Simulation summary

magnesium-doped wurtzite ZnO (50% of cation sites) ((0001) epitaxial film, +1% biaxial strain, alloy modeled by one Zn24Mg24O48 SQS) was studied in LDA (remark: not checked against measurements), where its electromechanical coupling coefficient k_t² equals 21.2 %. Within a collision-limit estimate on CCSD(T)//PBE0-D3(BJ), the gas-phase reaction ReBr(CO)5 → Re(CO)5 + Br (remark: not checked against measurements) is found to have a common logarithm of an upper bound on the high-pressure-limit rate constant in s⁻¹ at 200 °C of -18.2, a common logarithm of an upper bound on the high-pressure-limit rate constant in s⁻¹ at 300 °C of -12.1 and a common logarithm of an upper bound on the high-pressure-limit rate constant in s⁻¹ at 400 °C of -7.8. Within r2SCAN + transition-state theory, an O vacancy holding two H in amorphous In-Ga-Zn oxide (In:Ga:Zn = 2:1:1) (mean over sites) (remark: a learned potential made the glass; not checked against measurements) is found to have an order of magnitude (log10) of the per-second rate of the lowest-barrier H hop among the metals at 100 °C, charge state 0 of 6.1, an order of magnitude (log10) of the per-second rate of the lowest-barrier H hop among the metals at 250 °C, charge state 0 of 8.1 and an order of magnitude (log10) of the per-second rate of the lowest-barrier H hop among the metals at 400 °C, charge state 0 of 9.2. Within ωB97X-D3(BJ), gaseous P(NH2) (name: amidophosphorus) (remark: a ground state's spin is unsure) is found to have a ZPE correction of 0.674 eV. Mo(CO)6 adsorbed on a full inhibitor layer of CF3COOH (bound by CF3COOH + OH* → C2O2F3* + H2O; 3.4 per nm²) on amorphous SiO2 film surface with an areal OH density of 4.1/nm² (simulation cell cross-section 1.45 nm²) was studied in ωB97M-V//r2SCAN+rVV10 (remark: not checked against measurements; one patch of a glass that a learned potential made; the slab has a lower form), where its E_ads of the molecule (negative = bound) equals -0.62 eV. the gas-phase reaction e + W(NO) → NO⁺ + W + 2e was studied in ωB97M-V//ωB97X-D3(BJ) (remark: not checked against measurements; a ground state's spin is unsure; spin-contaminated), where its 0 K thermochemical threshold energy equals 12.02 eV. Within optB88-vdW//rev-vdW-DF2, CH3C(O)CHO* → CH3C(CH)O* + O* on Cu(111) (remark: the same calculation in rev-vdW-DF2 missed its lab check) is found to have an activation barrier relative to the adsorbed reactant of 1.44 eV and a transition-state energy referenced to the vapour-phase reactant of 0.27 eV. Lu-doped InGaZnO4 (R3m, 25% of Zn sites substituted, 3.1×10²¹ cm⁻³) (host crystal with unmixed Ga and Zn layers at its undoped r2SCAN lattice constants, regularly spaced neutral dopants, without spin-orbit effects) was studied in r2SCAN (remark: not checked against measurements), where its ΔE_CBM (doped minus undoped, host cores aligned) equals -0.026 eV, its conduction-band-edge spectral weight after doping equals 98 % and its proportion of the CBM wavefunction residing on Lu equals 3.0 %. Within r2SCAN, interstitial H in amorphous In-Zn oxide (In:Zn = 2:1) (charge -1, as a hydroxyl whose O is bonded to In at 2.17 Å, In at 2.23 Å, with the next O 1.79 Å from H) (remark: a learned potential made the glass; this method's wavenumbers just missed their lab check) is found to have a harmonic O–H stretch wavenumber of 3299 cm-1, an O–H bond length of 0.986 angstrom and a net atomic charge of H from Bader analysis of 0.60 e. Within PBEsol, rutile TiO2 codoped with 1 Lu_Ti and 1 F_O per 8 f.u. (T = 0 K, single domain, strain fixed at the zero-stress geometry, most favorable configuration found, SG Imm2, ideal rutile cell axes, a ≤ b) (remark: the same calculation in r2SCAN+rVV10 missed its lab check; undoped rutile TiO2 comes out much too soft) is found to have a lowest principal value of the static dielectric constant κ of 66.4, an intermediate principal static dielectric constant of 90.8 and a highest principal value of the static permittivity tensor of 134. Within r2SCAN + T-matrix and Boltzmann transport, niobium replacing hafnium (Nb_Hf) in baddeleyite-type hafnium oxide (q = +1, without scattering by free carriers, defect density 1e20 cm^-3, a < b < c setting) (remark: this method missed its lab check on dopants that give free carriers; the defect's scattering is probably a little low; the host's anharmonic force constants fit less well than usual) is found to have a lattice thermal conductivity κ_lat in the [100] direction at room temperature of 12.6 W m-1 K-1, a b-axis lattice thermal conductivity κ_lat at room temperature of 14.0 W m-1 K-1 and a κ_lat normal to the ab plane at room temperature of 10.7 W m-1 K-1. the (10-10)-plane 180° domain wall of wz-CuBr (zigzag inversion domain wall, IDB* model) was studied in LDA on r2SCAN+rVV10 geometries (remark: not checked against measurements; a lower form on the path isn't counted), where its domain wall energy per unit area equals -21.5 mJ/m² and its Ea for one-step motion of the whole domain wall, per unit area equals 127.1 mJ/m². Within LAK on r2SCAN geometries, an In atom (bonded to 5 O; 2.99 Å from the defect) at interstitial H (charge -1; as H on metal; nearest metals In at 1.9 Å, In at 1.9 Å, In at 2.8 Å, In at 3.0 Å and In at 3.3 Å) in amorphous In-Ga oxide (In:Ga = 2:1) (remark: such values missed their lab check, which had only other elements; a learned potential made the glass; usually not the lowest form at this charge; includes a lasting rearrangement of the glass) is found to have a quadrupole coupling constant C_Q of ¹¹⁵In of -126 MHz. Within r2SCAN+rVV10, polar orthorhombic (Pca21) Hf0.5Zr0.5O2 with La on 6.25% of the cation sites and Ta on 6.25% of the cation sites ((001) film at 0% biaxial strain, one quasi-random Hf14Zr14La2Ta2O64 cell, single domain, axis 1 the long one and 3 along the polarization as counted from fluorite) (remark: not checked against measurements) is found to have an effective piezoelectric coefficient d33,f of a clamped film along the film normal of -4.74 pm/V. A surface W atom (bonded to 10 W, and to Cl of the adsorbate; level with the adsorbate-free surface's top heavy atom; one of 2 alike) beside reacted ClF3 (split into Cl (on W) and 3 × F (on W)) on bare W(110) slab (at a coverage of 0.88/nm²) was studied in r2SCAN+rVV10 (remark: other products may be lower), where its minimum W–W bond length equals 2.62 angstrom, its longest W-W bond distance equals 3.19 angstrom and its tungsten–chlorine bond distance to the adsorbate equals 2.48 angstrom. Within LAK on r2SCAN geometries, an O atom (bonded to 2 In and 1 Ga; 2.80 Å from the defect) at an O vacancy (charge 0; the missing O was bonded to 2 In and 1 Zn; nearest metals Zn at 1.6 Å, In at 1.9 Å, In at 2.5 Å, Ga at 3.0 Å and Ga at 3.5 Å) in low-density amorphous InGaZnO4 (4.75 g/cm³) (remark: such values missed their lab check; a learned potential made the glass) is found to have a nuclear quadrupole coupling constant C_Q of ¹⁷O of 5.36 MHz. Within RPBE//r2SCAN+rVV10, the removal of one surface atom as H2O(g) on previously adsorbate-free (111) face of bixbyite-structure In2O3 carrying 4.5 hydrogen adatoms per square nanometer (1.78 nm^2 surface supercell) (remark: not checked against measurements; a rebuilt layer, which a real surface needn't reach; an upper bound; electrons probably enter the slab's conduction band, so it's sensitive to the cell and method) is found to have a removal energy at the easiest site found, with any ligands taken from the surface of 0.56 eV. a 4-atom Pt cluster on Mo(110) (lowest form found, unreacted with the surface) was studied in RPBE (remark: the same calculation in r2SCAN+rVV10 missed its lab check), where its Eb = [n E_adatom/slab − E_cluster/slab − (n − 1) E_slab]/n equals 0.05 eV, its energy to remove one atom from the cluster as an isolated adatom equals 0.14 eV, its energy per atom above the bulk-metal reference equals -0.92 eV, its mean adsorption energy per atom relative to free atoms (positive = exothermic) equals 5.75 eV and its binding energy relative to separate adsorbed clusters of 2 and 2 atoms (positive if bound) equals 0.28 eV. wurtzite-type ZnO (relaxed lattice, no epitaxial constraint) was studied in r2SCAN+rVV10, where its cell length a equals 3.225 angstrom and its c equals 5.197 angstrom. Within harmonic transition-state theory on RPBE//rev-vdW-DF2, CH2NH2* → CH2NH* + H* on the Si-terminated TaSi2(10-12) surface (remark: the surface itself rearranges) is found to have a 300 °C reverse rate constant per site at unit coverages, log10(k/s⁻¹) of 2.9. Within HSE06 on r2SCAN geometries, an Ag atom inserted into amorphous As2Se3 (0 charge state, average over supercells) (remark: not checked against measurements; a learned potential made the glass; charge or spin leaves the guest in some cells; the guest binds to a flaw of the glass in some cells) is found to have a migration barrier over 10 Å from the lowest-energy site of 0.64 eV. rutile-type TiO2 with 1 Be and 1 W substituted on the Ti sublattice per 8-formula-unit cell (lowest in energy of the arrangements tried, relaxed to σij = 0, P1 space group, indexed on the ideal rutile cell with a ≤ b) was studied in PBEsol (remark: not checked against measurements; the rutile cell is partly reconstructed; the cell is polar, so this may be a frozen ferroelectric's response; undoped rutile TiO2 comes out much too soft; includes local shifts around the defects), where its point-charge polarization with formal ionic charges equals 22.0 μC cm⁻². Within PBEsol ΔSCF on r2SCAN+rVV10 geometries, an N atom (in N2; bonded to N) of reacted N2O (split into N2 (on Ru) and O (on Ru)) on (2×2)-O/Ru(0001) (0.25 ML, hcp hollow) (at a coverage of 0.99/nm²) (remark: other products may be lower) is found to have a BE(N 1s) relative to the Fermi edge with single-line experimental calibration of 398.83 eV. Within HSE06 on r2SCAN+rVV10 geometries, m-ZrO2 (space group P21/c) with substitutional Y at 6.25% of cation sites and F at 3.12% of anion sites (zero pressure, one Zr30Y2O62F2 SQS) (remark: not checked against measurements) is found to have a calculated bandgap (counting any defect levels) of 5.30 eV. N2H4* + Br* -> NH2NH* + HBr* on N/Ti-terminated TiN (100) was studied in rev-vdW-DF2 (remark: this method missed its lab check; freeing the products takes more than this barrier; a lower minimum lies just before the saddle; only an estimate, as no saddle converged; a reactant or product has no intact minimum), where its ETS − EIS, with the reactants adsorbed separately as the initial state equals 1.51 eV. the gas-phase reaction CrBr → Cr + Br was studied in a collision-limit estimate on PBE0-D3(BJ) (remark: not checked against measurements), where its common logarithm of an upper bound on the high-pressure-limit rate constant in s⁻¹ at 200 °C equals -20.1, its common logarithm of an upper bound on the high-pressure-limit rate constant in s⁻¹ at 300 °C equals -14.1 and its common logarithm of an upper bound on the high-pressure-limit rate constant in s⁻¹ at 400 °C equals -9.9. Within PBEsol ΔSCF on r2SCAN+rVV10 geometries, a surface Ni atom (bonded to 4 Si, and to Cl of the adsorbate; 0.2 Å above the adsorbate-free surface's top heavy atom) beside reacted GaCl3 (split into Cl2Ga (on Ni and Si) and Cl (on Si)) on bare NiSi (010) substrate (Pnma axes, b < a, c) (at a coverage of 0.89/nm²) (remark: its lab check passed, but had no case like this; the thin slab distorts; the surface is metastable, as it has a lower form; its calibration, in a metal, may not carry over; other products may be lower) is found to have a BE(Ni 2p3/2) relative to the Fermi edge with single-line experimental calibration of 852.79 eV. Within PBEsol (partly with r2SCAN force constants) + T-matrix and Boltzmann transport, rhenium replacing aluminum (Re_Al) in wurtzite aluminum nitride (P63mc) (defect conc. 1E20/cm3, q = +2, 2 unpaired e⁻, excl. free-carrier scattering) (remark: the same calculation in r2SCAN missed its lab check on dopants that give free carriers; leaves out scattering by the defect's spin or reorientation) is found to have a ⟨τph-def⁻¹⟩ at 2 THz (mass difference only) of 9.5 ns⁻¹, a ⟨τph-def⁻¹⟩ at 3 THz (mass difference only) of 210 ns⁻¹, a ⟨τph-def⁻¹⟩ at 4 THz (mass difference only) of 410 ns⁻¹, a ⟨τph-def⁻¹⟩ at 6 THz (mass difference only) of 72 ns⁻¹, a ⟨τph-def⁻¹⟩ at 8 THz (mass difference only) of 65 ns⁻¹ and a ⟨τph-def⁻¹⟩ at 12 THz (mass difference only) of 72 ns⁻¹. a single zinc atom substituted into the iridium lattice 4.4 Å beneath the (111) face was studied in r2SCAN+rVV10 on rescaled rev-vdW-DF2 geometries (remark: the same calculation in rev-vdW-DF2 missed its lab check on pure metals), where its substitution energy E_sub (Zn on the Ir site, elemental solid reference states) equals 0.05 eV. Within CCSD(T)//ωB97X-D3(BJ), the gas-phase dissociative electron attachment e⁻ + POBr3 → PBr3⁻ + O (remark: not checked against measurements) is found to have a 0 K thermochemical threshold energy of 3.41 eV. The band of the O-H stretch of OH bonded to two Al (the 3rd highest in wavenumber of 3 such; one mode per cell) on amorphous Al2O3 with 7.2 OH per nm² (1.1 nm² cell) was studied in PBEsol (remark: not checked against measurements; one small patch, and a learned potential made the glass), where its IIR per cell (E ⊥ surface) equals 91 km/mol. substitutional Ir on the Pd site in amorphous Pd80Si20 (average over sites) was studied in PBEsol on r2SCAN geometries (remark: not checked against measurements; a learned potential made the glass; some hops don't start from their lowest state; some hops differ from the host atom's; sites were chosen for an easy hop of the host's atom), where its vacancy binding energy, Eb, with a neighbouring Pd vacancy (positive if attractive) equals -0.13 eV.